orthorhombic VNi₂Si [Pmm2] was studied in PET-OMat-S (machine-learned potential), where its volume equals 11.6 Å³ per atom.
Co2GeSi [P21] (+2% biaxial strain in the (001) plane) was studied in PET-OMAD-S+D3(BJ) (machine-learned potential), where its volume equals 11.1 Å³ per atom.